- the gas-phase dissociation SiFI → SiI + F: B2GP-PLYP-D3(BJ)//ωB97X-D3(BJ) (remark: not checked against measurements) BDE(0 K) 6.07 eV
- gas-phase dissociation Rh(hfac)(CO) → Rh(hfac) + CO, hfac: hexafluoroacetylacetonato: PBE0-D3(BJ)//ωB97X-D3(BJ) (remark: not checked against measurements; a ground state's spin is unsure) BDE(0 K) 2.22 eV
- gas-phase dissociation MgH(NHMe) → MgH + NHMe: CCSD(T)//ωB97X-D3(BJ) (remark: not checked against measurements) BDE(0 K) 3.28 eV
- gas-phase dissociation Hf(CH2tBu)Cl3 → HfCl3 + CH2tBu: ωB97M-V//ωB97X-D3(BJ) (remark: not checked against measurements) BDE(0 K) 3.31 eV
- gas-phase dissociation SiCl3(OtBu) → SiCl3 + OtBu: r2SCAN-D4//ωB97X-D3(BJ) (remark: not checked against measurements) BDE(0 K) 4.75 eV
- gas-phase atomization of ScS to Sc + S: r2SCAN-D4//ωB97X-D3(BJ) (remark: not checked against measurements) BDE(0 K) 5.34 eV
- vapor-phase Zn(SiH₃)₂ splitting into neutral Zn(SiH₃) and SiH₃ fragments: PBE0-D3(BJ)//ωB97X-D3(BJ) (remark: not checked against measurements) BDE(0 K) 2.75 eV
- vapor-phase PH₂(NH₂) splitting into neutral PH₂ and NH₂ fragments: CCSD(T)//ωB97X-D3(BJ) (remark: not checked against measurements) BDE(0 K) 3.16 eV
- the gas-phase dissociation ZnEt(iBu) → Zn(iBu) + C2H5: r2SCAN-D4//ωB97X-D3(BJ) (remark: not checked against measurements) BDE(0 K) 2.59 eV
- vapor-phase elimination of atomic O from CF₃CO to give CF₃C, parent molecule: trifluoroacetyl radical: CCSD(T)//ωB97X-D3(BJ) (remark: not checked against measurements) BDE(0 K) 7.96 eV
- vapor-phase elimination of atomic Cl from GeCl₃I to give GeCl₂I: r2SCAN-D4//ωB97X-D3(BJ) (remark: not checked against measurements) BDE(0 K) 3.57 eV
- gas-phase dissociation Si(nPr)F2 → SiF2 + nPr: r2SCAN-D4//ωB97X-D3(BJ) (remark: not checked against measurements) BDE(0 K) 1.76 eV
- vapor-phase elimination of atomic Cl from SnCl₂(C₂H₄) to give SnCl(C₂H₄): PBE0-D3(BJ)//ωB97X-D3(BJ) (remark: not checked against measurements) BDE(0 K) 3.66 eV
- vapor-phase Ni(CO)(PF₃) splitting into neutral Ni(PF₃) and CO fragments: r2SCAN-D4//ωB97X-D3(BJ) (remark: not checked against measurements) BDE(0 K) 2.30 eV
- gas-phase dissociation Ag(Me-amd) → Ag + Me-amd, Me-amd: N,N'-dimethylacetamidinato: PBE0-D3(BJ)//ωB97X-D3(BJ) (remark: not checked against measurements) BDE(0 K) 1.74 eV
- the gas-phase dissociation BH2(OEt) → BH2 + OEt: B2GP-PLYP-D3(BJ)//ωB97X-D3(BJ) (remark: not checked against measurements; a structure keeps a stray imaginary mode) BDE(0 K) 5.95 eV
- vapor-phase Rh(CO)₂(NO) splitting into neutral Rh(CO)₂ and NO fragments: ωB97M-V//ωB97X-D3(BJ) (remark: not checked against measurements; unsure, as CCSD(T) disagrees) BDE(0 K) 1.58 eV
- gas-phase dissociation BMeF → BF + CH3: ωB97M-V//ωB97X-D3(BJ) (remark: not checked against measurements) BDE(0 K) 2.05 eV
- gas-phase dissociation ZrCl3(acac) → ZrCl2(acac) + Cl, acac: acetylacetonato: ωB97M-V//ωB97X-D3(BJ) (remark: not checked against measurements) BDE(0 K) 4.32 eV
- gas-phase dissociation Htfac → CH3C(O)CHCCF3 + OH, parent molecule: trifluoroacetylacetone (enol): PBE0-D3(BJ)//ωB97X-D3(BJ) (remark: not checked against measurements) BDE(0 K) 5.13 eV
- vapor-phase elimination of atomic H from GaH(AsH₃) to give Ga(AsH₃): PBE0-D3(BJ)//ωB97X-D3(BJ) (remark: not checked against measurements) BDE(0 K) 2.68 eV
- vapor-phase elimination of atomic Cl from IrFCl₃ to give IrFCl₂: ωB97M-V//ωB97X-D3(BJ) (remark: not checked against measurements) BDE(0 K) 2.26 eV
- vapor-phase elimination of atomic Br from CBr₂ to give CBr: B2GP-PLYP-D3(BJ)//ωB97X-D3(BJ) (remark: not checked against measurements) BDE(0 K) 2.63 eV
- gas-phase dissociation BCl2(Me-amd) → BCl2 + Me-amd, Me-amd: N,N'-dimethylacetamidinato: ωB97M-V//ωB97X-D3(BJ) (remark: not checked against measurements) BDE(0 K) 5.41 eV
- vapor-phase elimination of atomic O from CrO₂Cl₂ to give CrOCl₂: ωB97M-V//ωB97X-D3(BJ) (remark: not checked against measurements; unsure, as CCSD(T) disagrees; the double hybrid and the other functionals disagree) BDE(0 K) 3.36 eV
- the gas-phase dissociation RuO3F → RuO3 + F: r2SCAN-D4//ωB97X-D3(BJ) (remark: not checked against measurements) BDE(0 K) 3.52 eV
- vapor-phase elimination of atomic S from SnS₂ to give SnS: CCSD(T)//ωB97X-D3(BJ) (remark: not checked against measurements) BDE(0 K) 2.28 eV
- gas-phase dissociation PH2Et → PHEt + H: PBE0-D3(BJ)//ωB97X-D3(BJ) (remark: not checked against measurements) BDE(0 K) 3.31 eV
- vapor-phase elimination of atomic O from OsO₂F₂ to give OsOF₂: B2GP-PLYP-D3(BJ)//ωB97X-D3(BJ) (remark: not checked against measurements) BDE(0 K) 4.89 eV
- gas-phase dissociation ZrCl4(SMe2) → ZrCl3(SMe2) + Cl: B2GP-PLYP-D3(BJ)//ωB97X-D3(BJ) (remark: not checked against measurements) BDE(0 K) 4.80 eV
- gas-phase dissociation CdMe → Cd + CH3: B2GP-PLYP-D3(BJ)//ωB97X-D3(BJ) (remark: not checked against measurements) BDE(0 K) 0.35 eV
- vapor-phase elimination of atomic Br from BBr₂I to give BBrI: r2SCAN-D4//ωB97X-D3(BJ) (remark: not checked against measurements) BDE(0 K) 4.08 eV